First-principles data

dicesium hexachloroplutonate (Cs₂PuCl₆) in P-3m1, No. 164, +1.6% biaxial strain in the (11-20) plane by HSE06 hybrid DFT => largest local spin magnetic moment μ_spin 4.245 μ_B
NaCrTiS₄ in Cm, No. 8, at 2.5 GPa by r2SCAN meta-GGA => largest local spin magnetic moment μ_spin 2.784 μ_B